Relaxed structures from a DFT study of a free-standing (-111) film of 6 cation layers cut from monoclinic (P21/c) HfO2; 2×1 cell, bare, doped with 2 Y for Hf and 1 O vacancy per 87 Å² cell

They can include metastable forms, forms that only their symmetry keeps from distorting, and reference structures, such as a clean host or a free molecule. Many lattices were held, and may come from another functional. Learned potentials proposed many of the starting structures, and made any amorphous part.

A film (46 Hf, 95 O and 2 Y atoms), relaxed in r2SCAN+rVV10:
143
Lattice="13.3856 0 0 3.2212 6.5086 0 0 0 32.3" pbc="T T F"
O 8.469 4.359 7.023
O 15.163 4.359 7.025
O 5.512 3.513 7.463
O 12.206 3.512 7.462
O 0.287 0.174 7.579
O 6.979 0.175 7.578
O 3.37 2.351 7.949
O 10.062 2.35 7.947
Hf 3.531 4.459 7.917
Hf 10.223 4.458 7.913
Hf 5.356 1.571 8.185
Hf 12.049 1.57 8.183
O 7.208 6.494 8.186
O 13.9 6.494 8.183
Hf 2.066 0.862 8.475
Hf 8.758 0.862 8.474
Hf 7.116 4.441 8.454
Hf 13.81 4.441 8.453
O 7.305 2.304 8.97
O 13.999 2.304 8.969
O 5.122 5.39 9.176
O 11.816 5.389 9.172
O 2.343 4.565 9.517
O 9.035 4.563 9.513
O 5.111 1.854 10.147
O 11.806 1.851 10.144
O 2.349 1.137 10.527
O 9.042 1.134 10.524
O 6.857 4.229 10.752
O 13.552 4.226 10.752
Hf 7.06 2.061 11.069
Hf 13.756 2.062 11.068
O 0.186 0.023 11.223
O 6.878 0.022 11.216
Hf 5.348 5.598 11.302
Hf 12.04 5.596 11.297
Hf 8.8 4.967 11.496
Hf 15.496 4.965 11.5
O 4.045 4.06 11.617
O 10.735 4.06 11.612
Hf 3.842 2.046 11.774
Hf 10.532 2.045 11.767
O 7.304 6.381 12.072
O 14.001 6.378 12.069
O 1.881 2.94 12.28
O 8.572 2.941 12.272
O 5.761 2.191 12.639
O 12.452 2.202 12.632
O 5.144 5.995 13.322
O 11.838 5.994 13.314
O 9.035 5.22 13.682
O 15.735 5.215 13.695
O 3.616 1.816 13.903
O 10.302 1.811 13.893
Hf 7.067 6.132 14.209
Hf 13.755 6.134 14.204
O 6.869 4.113 14.393
O 13.574 4.114 14.396
Hf 2.117 3.217 14.472
Hf 8.805 3.219 14.463
Hf 12.268 2.551 14.64
O 7.504 1.651 14.707
O 14.19 1.66 14.709
Hf 5.584 2.534 14.657
Hf 3.855 6.149 14.897
Hf 10.541 6.142 14.888
O 4.098 3.953 15.24
O 10.774 3.958 15.211
O 5.344 0.533 15.44
O 12.037 0.549 15.418
O 12.464 6.306 15.784
O 5.776 6.361 15.783
O 8.611 3.522 16.45
O 1.949 3.49 16.481
O 12.507 2.81 16.834
O 5.819 2.754 16.851
O 3.617 5.903 17.035
O 10.321 5.902 17.025
Hf 3.864 3.705 17.373
Hf 10.524 3.715 17.358
Hf 12.287 0.803 17.597
O 10.359 1.695 17.589
Hf 5.623 0.75 17.668
Hf 2.369 0.117 17.797
Hf 9.047 0.129 17.79
O 3.731 1.7 17.807
O 7.488 5.724 17.792
O 14.187 5.747 17.824
Hf 14.013 3.738 18.033
Hf 7.329 3.701 18.052
O 0.864 1.557 18.349
O 7.573 1.539 18.406
O 5.352 4.631 18.563
O 12.021 4.645 18.603
O 9.221 3.944 18.867
O 2.538 3.987 18.909
O 12.128 1.036 19.624
O 5.682 0.532 19.746
O 2.494 0.319 19.954
O 9.218 0.319 20.02
O 7.009 3.371 20.18
O 13.811 3.492 20.156
Hf 0.658 1.298 20.477
Hf 7.367 1.291 20.621
Hf 12.336 4.816 20.812
Hf 5.552 4.861 20.795
O 10.989 3.29 20.865
O 4.224 3.372 20.89
Hf 2.372 4.248 20.924
O 3.651 5.831 20.88
Y 8.996 4.296 20.984
Y 4.117 1.243 21.158
Hf 10.838 1.314 21.174
O 14.203 5.655 21.573
O 7.364 5.572 21.683
O 10.612 5.854 21.718
O 2.057 2.279 21.781
O 8.886 2.049 21.893
O 12.793 1.617 22.082
O 6.106 1.77 22.237
O 12.418 4.394 22.841
O 5.36 4.928 22.88
O 2.519 4.493 23.112
O 10.775 1.044 23.258
O 8.888 4.189 23.351
O 3.764 0.992 23.46
Hf 14.046 5.439 23.699
Hf 2.347 2.519 23.828
Hf 10.748 5.157 23.787
Hf 7.252 5.488 23.803
Hf 9.159 2.179 23.949
Hf 12.592 1.836 24.047
Hf 5.635 1.879 24.142
O 1.098 0.937 24.169
Hf 4.144 5.361 24.397
O 9.121 6.425 24.512
O 12.139 6.46 24.458
O 10.87 3.182 24.646
O 14.006 3.424 24.558
O 7.376 2.504 24.78
O 4.074 3.195 24.787
O 15.566 6.373 24.849
O 5.934 5.412 25.277

A film (46 Hf, 95 O and 2 Y atoms), relaxed in r2SCAN+rVV10:
143
Lattice="13.3856 0 0 3.2212 6.5086 0 0 0 32.3" pbc="T T F"
O 8.493 4.347 7.016
O 15.194 4.347 7.017
O 5.537 3.501 7.459
O 12.235 3.497 7.453
O 0.318 0.154 7.575
O 7.004 0.157 7.571
O 3.397 2.331 7.933
O 10.09 2.331 7.924
Hf 3.562 4.443 7.911
Hf 10.249 4.441 7.903
Hf 5.38 1.557 8.183
Hf 12.079 1.554 8.175
O 7.239 6.477 8.196
O 13.932 6.478 8.189
Hf 13.84 4.422 8.444
Hf 2.095 0.846 8.474
Hf 8.784 0.849 8.461
Hf 7.144 4.423 8.451
O 7.327 2.286 8.96
O 14.029 2.287 8.959
O 5.152 5.373 9.178
O 11.844 5.374 9.159
O 2.376 4.532 9.513
O 9.067 4.526 9.507
O 5.131 1.852 10.145
O 11.835 1.851 10.133
O 2.376 1.127 10.525
O 9.065 1.127 10.51
O 6.884 4.208 10.749
O 13.578 4.207 10.742
Hf 7.081 2.043 11.062
Hf 13.786 2.047 11.062
O 0.212 0.003 11.192
O 6.9 0.001 11.183
Hf 5.372 5.583 11.301
Hf 12.069 5.581 11.272
Hf 8.825 4.95 11.489
Hf 15.522 4.951 11.491
O 4.077 4.047 11.642
O 10.771 4.046 11.616
Hf 3.862 2.027 11.782
Hf 10.56 2.031 11.754
O 14.028 6.37 12.034
O 7.323 6.358 12.061
O 1.905 2.931 12.28
O 8.598 2.918 12.274
O 5.789 2.136 12.64
O 12.486 2.15 12.631
O 5.153 6.045 13.319
O 11.869 6.031 13.283
O 9.078 5.192 13.651
O 15.746 5.241 13.684
O 3.618 1.788 13.908
O 10.329 1.817 13.878
Hf 7.078 6.11 14.201
Hf 13.8 6.141 14.178
O 6.89 4.084 14.288
O 13.578 4.109 14.315
Hf 8.824 3.221 14.444
Hf 2.133 3.225 14.48
Hf 5.588 2.535 14.645
Hf 12.3 2.548 14.63
O 0.841 1.652 14.775
O 7.557 1.666 14.784
Hf 10.588 6.145 14.84
Hf 3.869 6.128 14.893
O 4.099 3.962 15.137
O 10.778 3.939 15.218
O 5.39 0.496 15.328
O 12.04 0.567 15.424
O 12.546 6.302 15.765
O 5.826 6.182 15.852
O 1.859 3.579 16.459
O 8.577 3.775 16.465
O 5.91 2.77 16.807
O 12.492 2.855 16.841
O 10.468 5.893 16.958
O 3.582 6.014 17.049
Hf 10.558 3.809 17.343
Y 3.902 3.728 17.406
O 3.638 1.521 17.548
Y 5.645 0.707 17.605
Hf 12.251 0.882 17.618
O 10.299 1.793 17.59
Hf 9.1 0.131 17.767
Hf 2.196 0.263 17.8
O 14.21 5.806 17.885
Hf 7.36 3.522 18.066
Hf 14.027 3.782 18.064
O 7.646 1.546 18.448
O 14.176 1.62 18.411
O 5.81 4.866 18.503
O 12.048 4.667 18.599
O 9.133 4.299 18.861
O 2.467 3.895 19.018
O 5.429 1.098 19.731
O 12.09 1.124 19.662
O 9.288 0.387 20.033
O 2.573 0.479 20.009
O 7.114 3.442 20.236
O 13.738 3.486 20.254
Hf 14 1.35 20.542
Hf 7.317 1.284 20.584
O 3.69 5.816 20.666
Hf 5.627 4.932 20.782
Hf 12.279 4.892 20.8
O 10.361 5.804 20.814
O 10.922 3.315 20.917
O 4.314 3.356 20.953
Hf 2.348 4.283 20.99
Hf 9.031 4.267 20.985
Hf 4.114 1.324 21.23
Hf 10.788 1.278 21.224
O 7.527 5.648 21.53
O 14.233 5.64 21.565
O 8.829 2.216 21.787
O 2.137 2.257 21.784
O 6.043 1.57 22.188
O 12.728 1.553 22.154
O 5.378 5.225 22.779
O 12.076 5.166 22.806
O 2.584 4.467 23.139
O 9.253 4.455 23.111
O 3.862 1.037 23.336
O 10.556 1.034 23.338
Hf 2.414 2.488 23.836
Hf 9.099 2.48 23.834
Hf 7.275 5.405 23.856
Hf 13.972 5.402 23.864
Hf 5.813 1.772 24.147
Hf 12.506 1.773 24.125
O 7.204 3.353 24.211
O 13.9 3.352 24.21
O 1.102 0.969 24.266
O 7.798 0.963 24.285
Hf 4.168 5.39 24.374
Hf 10.862 5.376 24.383
O 4.193 3.167 24.738
O 10.874 3.167 24.734
O 8.88 6.33 24.848
O 15.576 6.347 24.852
O 5.916 5.516 25.275
O 12.606 5.516 25.284

A film (46 Hf, 95 O and 2 Y atoms), relaxed in r2SCAN+rVV10:
143
Lattice="13.3856 0 0 3.2212 6.5086 0 0 0 32.2" pbc="T T F"
O 8.489 4.317 6.975
O 15.193 4.319 6.981
O 5.535 3.471 7.419
O 12.235 3.462 7.411
O 0.318 0.118 7.536
O 7.001 0.121 7.529
O 3.395 2.291 7.873
O 10.09 2.289 7.863
Hf 3.562 4.407 7.872
Hf 10.247 4.403 7.86
Hf 5.38 1.523 8.138
Hf 12.079 1.52 8.133
O 7.242 6.442 8.176
O 13.937 6.442 8.168
Hf 2.094 0.813 8.434
Hf 8.783 0.814 8.417
Hf 7.143 4.387 8.413
Hf 13.837 4.386 8.407
O 7.325 2.252 8.913
O 14.027 2.254 8.915
O 5.148 5.341 9.144
O 11.843 5.338 9.114
O 2.383 4.479 9.479
O 9.071 4.469 9.466
O 5.125 1.839 10.095
O 11.834 1.833 10.091
O 2.373 1.103 10.484
O 9.067 1.096 10.463
O 6.88 4.181 10.706
O 13.578 4.179 10.7
Hf 7.082 2.013 11.016
Hf 13.783 2.021 11.02
O 3.432 6.483 11.142
O 10.116 6.477 11.113
Hf 12.067 5.555 11.228
Hf 5.37 5.558 11.262
Hf 8.821 4.923 11.444
Hf 15.521 4.928 11.449
O 4.081 4.025 11.63
O 10.773 4.023 11.59
Hf 3.866 2 11.732
Hf 10.557 2.005 11.71
O 7.31 6.334 12.02
O 14.03 6.344 11.987
O 1.902 2.906 12.241
O 8.597 2.89 12.214
O 5.79 2.083 12.591
O 12.493 2.116 12.594
O 11.864 6.048 13.228
O 5.144 6.039 13.292
O 9.065 5.177 13.59
O 15.754 5.225 13.641
O 10.327 1.798 13.834
O 3.617 1.787 13.866
Hf 13.789 6.131 14.137
O 6.865 4.064 14.22
Hf 7.076 6.081 14.161
O 13.59 4.091 14.264
Hf 2.126 3.205 14.417
Hf 8.831 3.209 14.397
Hf 5.575 2.516 14.6
Hf 12.293 2.543 14.589
O 0.856 1.642 14.784
O 7.536 1.67 14.791
Hf 10.577 6.129 14.792
Hf 3.855 6.118 14.854
O 10.824 3.946 15.122
O 4.059 3.955 15.163
O 5.375 0.477 15.27
O 12.043 0.557 15.37
O 12.541 6.282 15.713
O 5.848 6.147 15.852
O 8.648 3.849 16.32
O 1.912 3.594 16.43
O 5.666 2.761 16.731
O 12.496 2.858 16.789
O 10.449 5.897 16.888
O 3.537 5.928 16.999
Hf 3.815 3.674 17.307
Hf 10.527 3.819 17.291
O 3.535 1.615 17.535
O 10.285 1.785 17.503
Y 5.601 0.705 17.554
Hf 12.213 0.871 17.564
Hf 9.057 0.136 17.723
Hf 2.125 0.222 17.772
O 14.198 5.792 17.842
Y 7.283 3.591 17.968
Hf 13.998 3.781 18.017
O 14.142 1.596 18.331
O 7.582 1.473 18.386
O 12.043 4.669 18.541
O 5.42 4.779 18.485
O 9.2 4.323 18.834
O 2.546 3.886 18.895
O 12.066 1.146 19.597
O 5.383 1.091 19.672
O 2.561 0.438 19.92
O 9.279 0.396 19.964
O 13.771 3.5 20.148
O 7.08 3.471 20.245
Hf 7.292 1.302 20.503
Hf 13.97 1.333 20.49
O 3.641 5.824 20.639
Hf 5.587 4.903 20.734
Hf 12.26 4.905 20.743
O 10.36 5.826 20.792
O 10.923 3.323 20.877
Hf 2.336 4.273 20.929
Hf 9.016 4.28 20.917
O 4.267 3.346 20.956
Hf 4.087 1.304 21.184
Hf 10.762 1.287 21.168
O 14.212 5.637 21.492
O 7.505 5.66 21.49
O 2.102 2.227 21.714
O 8.819 2.217 21.716
O 6.01 1.565 22.125
O 12.71 1.569 22.09
O 5.348 5.232 22.725
O 12.066 5.159 22.749
O 2.55 4.458 23.058
O 9.234 4.455 23.058
O 3.834 1.037 23.291
O 10.538 1.031 23.274
Hf 2.388 2.484 23.774
Hf 9.078 2.481 23.766
Hf 7.255 5.404 23.796
Hf 13.946 5.397 23.805
Hf 5.791 1.771 24.08
Hf 12.483 1.771 24.069
O 7.181 3.352 24.148
O 1.077 0.97 24.214
O 7.775 0.96 24.207
O 13.876 3.35 24.154
Hf 4.146 5.384 24.319
Hf 10.838 5.377 24.319
O 4.16 3.173 24.676
O 10.856 3.161 24.671
O 8.86 6.331 24.789
O 15.554 6.34 24.787
O 5.891 5.513 25.217
O 12.582 5.518 25.225

A film (46 Hf, 95 O and 2 Y atoms), relaxed in r2SCAN+rVV10:
143
Lattice="13.3856 0 0 3.2212 6.5086 0 0 0 32.3" pbc="T T F"
O 8.471 4.321 7.018
O 15.17 4.322 7.025
O 5.515 3.473 7.46
O 12.213 3.469 7.457
O 0.294 0.125 7.577
O 6.984 0.125 7.572
O 3.374 2.298 7.924
O 10.069 2.297 7.913
Hf 3.539 4.412 7.916
Hf 10.228 4.41 7.905
Hf 5.359 1.527 8.18
Hf 12.057 1.526 8.177
O 7.219 6.447 8.206
O 13.914 6.448 8.205
Hf 2.072 0.816 8.473
Hf 8.764 0.818 8.461
Hf 7.121 4.393 8.452
Hf 13.817 4.392 8.454
O 7.307 2.257 8.954
O 14.006 2.258 8.961
O 5.127 5.345 9.18
O 11.823 5.344 9.165
O 2.358 4.492 9.523
O 9.048 4.485 9.51
O 5.108 1.837 10.138
O 11.81 1.835 10.135
O 2.353 1.1 10.522
O 9.046 1.103 10.509
O 6.86 4.183 10.745
O 13.557 4.184 10.748
Hf 7.067 2.02 11.053
Hf 13.763 2.022 11.064
O 3.411 6.485 11.192
O 10.099 6.485 11.162
Hf 5.351 5.557 11.304
Hf 12.046 5.561 11.279
Hf 8.8 4.933 11.486
Hf 15.499 4.927 11.499
O 10.75 4.032 11.641
O 4.061 4.021 11.662
Hf 3.839 1.996 11.771
Hf 10.537 2.012 11.756
O 14.002 6.348 12.043
O 7.297 6.336 12.057
O 1.887 2.903 12.278
O 8.577 2.904 12.259
O 5.772 2.087 12.63
O 12.463 2.126 12.629
O 5.14 6.03 13.323
O 11.835 6.052 13.284
O 9.04 5.209 13.653
O 15.722 5.225 13.682
O 3.606 1.761 13.906
O 10.305 1.804 13.886
Hf 7.054 6.096 14.216
Hf 13.764 6.126 14.188
O 6.859 4.068 14.268
O 13.569 4.094 14.3
Hf 8.815 3.215 14.439
Hf 2.113 3.205 14.473
Hf 5.563 2.529 14.612
Hf 12.281 2.538 14.626
O 0.824 1.631 14.765
O 7.525 1.659 14.804
Hf 10.554 6.125 14.848
Hf 3.838 6.113 14.887
O 4.074 3.944 15.126
O 10.825 3.97 15.168
O 5.352 0.485 15.423
O 12.01 0.553 15.412
O 12.486 6.24 15.781
O 5.803 6.148 15.86
O 8.673 3.836 16.363
O 1.842 3.518 16.46
O 5.83 2.72 16.768
O 12.479 2.843 16.831
O 10.341 5.95 17.011
O 3.549 6.001 17.025
Hf 10.55 3.795 17.331
Y 3.854 3.715 17.407
Hf 5.726 0.892 17.546
O 10.281 1.775 17.531
Hf 12.228 0.871 17.61
O 3.755 1.382 17.564
Hf 9.07 0.137 17.775
Hf 2.164 0.247 17.802
O 14.2 5.796 17.878
Y 7.363 3.682 18.04
Hf 13.992 3.775 18.067
O 7.58 1.513 18.399
O 14.16 1.609 18.394
O 12.042 4.677 18.577
O 5.571 4.883 18.556
O 9.292 4.166 18.931
O 2.441 3.85 19.013
O 5.411 1.051 19.586
O 12.064 1.162 19.644
O 9.279 0.416 19.999
O 2.555 0.497 19.99
O 13.712 3.492 20.242
O 7.093 3.466 20.305
Hf 7.32 1.305 20.53
Hf 13.981 1.351 20.538
O 3.65 5.825 20.657
Hf 5.603 4.933 20.768
Hf 12.261 4.91 20.801
O 10.356 5.829 20.804
O 4.297 3.348 20.938
O 10.949 3.332 21.019
Hf 2.327 4.289 20.985
Hf 9.033 4.272 20.983
Hf 4.098 1.321 21.181
Hf 10.779 1.292 21.223
O 7.523 5.677 21.5
O 14.212 5.65 21.546
O 8.826 2.205 21.769
O 2.121 2.258 21.765
O 6.021 1.545 22.117
O 12.725 1.528 22.153
O 12.066 5.218 22.802
O 5.353 5.263 22.76
O 2.57 4.477 23.122
O 9.24 4.469 23.111
O 10.547 1.043 23.336
O 3.846 1.053 23.287
Hf 2.403 2.495 23.814
Hf 9.088 2.489 23.815
Hf 7.262 5.42 23.82
Hf 13.954 5.415 23.863
Hf 5.796 1.783 24.086
Hf 12.493 1.781 24.12
O 7.175 3.364 24.134
O 13.881 3.364 24.174
O 1.095 0.986 24.285
O 7.78 0.982 24.275
Hf 4.159 5.403 24.363
Hf 10.845 5.394 24.374
O 4.186 3.17 24.706
O 10.864 3.18 24.719
O 8.858 6.355 24.815
O 15.566 6.353 24.845
O 5.913 5.516 25.252
O 12.59 5.524 25.282
